Calculations on MnNi3Cu (C2, monoclinic) with r²SCAN yield an ω_p of 4.86 eV, an rms Fermi velocity ⟨v_F²⟩^(1/2) of 3.45 ×10⁵ m/s, a bulk resistivity × electron mean free path of 11.5 ×10⁻¹⁶ Ω m², a minimum unscreened plasma frequency of 4.50 eV, a Drude plasma energy (maximum over directions) of 5.04 eV and a resistivity scaling figure of merit ρλ for the best axis of 10.4 ×10⁻¹⁶ Ω m². Calculations on Y2Ag2Al (Immm, orthorhombic) with r²SCAN yield an ω_p of 4.09 eV, an rms Fermi velocity ⟨v_F²⟩^(1/2) of 4.61 ×10⁵ m/s, a bulk resistivity × electron mean free path of 14.5 ×10⁻¹⁶ Ω m², a minimum unscreened plasma frequency of 3.70 eV, a Drude plasma energy (maximum over directions) of 4.48 eV and a resistivity scaling figure of merit ρλ for the best axis of 12.6 ×10⁻¹⁶ Ω m². Calculations on MgNi4In (F-43m, cubic) with r²SCAN yield an ω_p of 4.50 eV, an rms Fermi velocity ⟨v_F²⟩^(1/2) of 3.50 ×10⁵ m/s and a bulk resistivity × electron mean free path of 8.91 ×10⁻¹⁶ Ω m². Calculations on KAgPaSe4 (P21/m, monoclinic) with r²SCAN+rVV10 yield an ω_p of 2.34 eV, an rms Fermi velocity ⟨v_F²⟩^(1/2) of 6.69 ×10⁵ m/s, a bulk resistivity × electron mean free path of 61.3 ×10⁻¹⁶ Ω m², a minimum unscreened plasma frequency of 0.04 eV, a Drude plasma energy (maximum over directions) of 4.04 eV and a resistivity scaling figure of merit ρλ for the best axis of 20.4 ×10⁻¹⁶ Ω m². With r²SCAN, we obtain for Sc4Ge2Sb (I-42d, tetragonal) an ω_p of 1.45 eV, an rms Fermi velocity ⟨v_F²⟩^(1/2) of 1.63 ×10⁵ m/s, a bulk resistivity × electron mean free path of 42.6 ×10⁻¹⁶ Ω m², a minimum unscreened plasma frequency of 1.44 eV, a Drude plasma energy (maximum over directions) of 1.47 eV and a resistivity scaling figure of merit ρλ for the best axis of 41.3 ×10⁻¹⁶ Ω m². Calculations on Nb3Ni4Ge4 (Immm) with r²SCAN yield an ω_p of 2.71 eV, an rms Fermi velocity ⟨v_F²⟩^(1/2) of 2.16 ×10⁵ m/s, a bulk resistivity × electron mean free path of 16.0 ×10⁻¹⁶ Ω m², a minimum unscreened plasma frequency of 2.42 eV, a Drude plasma energy (maximum over directions) of 3.04 eV and a resistivity scaling figure of merit ρλ for the best axis of 12.3 ×10⁻¹⁶ Ω m². With r²SCAN+rVV10, we obtain for MnSiTe3 (R-3, rhombohedral) an ω_p of 1.70 eV, an rms Fermi velocity ⟨v_F²⟩^(1/2) of 2.94 ×10⁵ m/s, a bulk resistivity × electron mean free path of 54.9 ×10⁻¹⁶ Ω m², a minimum unscreened plasma frequency of 1.64 eV, a Drude plasma energy (maximum over directions) of 1.72 eV and a resistivity scaling figure of merit ρλ for the best axis of 54.4 ×10⁻¹⁶ Ω m². Calculations on Ni2PtCu3 (R-3m, rhombohedral) with r²SCAN yield an ω_p of 4.82 eV, an rms Fermi velocity ⟨v_F²⟩^(1/2) of 3.95 ×10⁵ m/s, a bulk resistivity × electron mean free path of 9.93 ×10⁻¹⁶ Ω m², a minimum unscreened plasma frequency of 4.48 eV, a Drude plasma energy (maximum over directions) of 4.98 eV and a resistivity scaling figure of merit ρλ for the best axis of 9.56 ×10⁻¹⁶ Ω m². Calculations on Ba2NiCuIn6 (R-3m) with r²SCAN yield an ω_p of 2.96 eV, an rms Fermi velocity ⟨v_F²⟩^(1/2) of 4.83 ×10⁵ m/s, a bulk resistivity × electron mean free path of 30.1 ×10⁻¹⁶ Ω m², a minimum unscreened plasma frequency of 2.82 eV, a Drude plasma energy (maximum over directions) of 3.21 eV and a resistivity scaling figure of merit ρλ for the best axis of 26.8 ×10⁻¹⁶ Ω m². Calculations on SnMoO2 (P2/c, monoclinic) with r²SCAN+U yield an ω_p of 5.70 eV, an rms Fermi velocity ⟨v_F²⟩^(1/2) of 12.9 ×10⁵ m/s, a bulk resistivity × electron mean free path of 19.6 ×10⁻¹⁶ Ω m², a minimum unscreened plasma frequency of 0.45 eV, a Drude plasma energy (maximum over directions) of 7.07 eV and a resistivity scaling figure of merit ρλ for the best axis of 12.8 ×10⁻¹⁶ Ω m². Calculations on Ca2Cu5Zn4 (Fmmm, orthorhombic) with r²SCAN yield an ω_p of 5.13 eV, an rms Fermi velocity ⟨v_F²⟩^(1/2) of 6.37 ×10⁵ m/s, a bulk resistivity × electron mean free path of 13.4 ×10⁻¹⁶ Ω m², a minimum unscreened plasma frequency of 4.65 eV, a Drude plasma energy (maximum over directions) of 5.94 eV and a resistivity scaling figure of merit ρλ for the best axis of 10.4 ×10⁻¹⁶ Ω m². With r²SCAN, we obtain for LaRhCuSn2 (P4/nmm, tetragonal) an ω_p of 4.10 eV, an rms Fermi velocity ⟨v_F²⟩^(1/2) of 5.50 ×10⁵ m/s, a bulk resistivity × electron mean free path of 17.3 ×10⁻¹⁶ Ω m², a minimum unscreened plasma frequency of 3.87 eV, a Drude plasma energy (maximum over directions) of 4.21 eV and a resistivity scaling figure of merit ρλ for the best axis of 16.2 ×10⁻¹⁶ Ω m². Calculations on ZrIrPdZn (F-43m, cubic) with r²SCAN yield an ω_p of 5.35 eV, an rms Fermi velocity ⟨v_F²⟩^(1/2) of 5.81 ×10⁵ m/s and a bulk resistivity × electron mean free path of 10.3 ×10⁻¹⁶ Ω m². Calculations on Bi3AmS6 (P21/m, monoclinic) with r²SCAN+rVV10 yield an ω_p of 0.33 eV, an rms Fermi velocity ⟨v_F²⟩^(1/2) of 0.62 ×10⁵ m/s, a bulk resistivity × electron mean free path of 327 ×10⁻¹⁶ Ω m², a minimum unscreened plasma frequency of 0.19 eV, a Drude plasma energy (maximum over directions) of 0.45 eV and a resistivity scaling figure of merit ρλ for the best axis of 198 ×10⁻¹⁶ Ω m². Calculations on Y2AgGa (Fm-3m, cubic) with r²SCAN yield an ω_p of 3.16 eV, an rms Fermi velocity ⟨v_F²⟩^(1/2) of 3.91 ×10⁵ m/s and a bulk resistivity × electron mean free path of 20.3 ×10⁻¹⁶ Ω m². With r²SCAN, we obtain for ordered Mg2In1.5Ga1.5 (I-43d, cubic) an ω_p of 4.07 eV, an rms Fermi velocity ⟨v_F²⟩^(1/2) of 6.56 ×10⁵ m/s and a bulk resistivity × electron mean free path of 20.4 ×10⁻¹⁶ Ω m².